Ba2SrO3 (Immm), (103) surface, ending in O over Ba2SrO, from the bulk band edges / HSE06 hybrid DFT / ionization potential 3.95 eV